HSE06 run on Ta2W3, (001)-cut slab, ~8 Å thick ({100} of the parent cubic lattice), outermost W replaced by Nb finished: DOS near E_F (about ±0.2 eV) = 0.877 states/eV per atom
PBEsol run on orthorhombic Sc5ZrRu6 (space group #71), (001)-oriented surface, t_film = 13.5 Å finished: DOS near E_F (about ±0.2 eV) = 0.697 states/eV per atom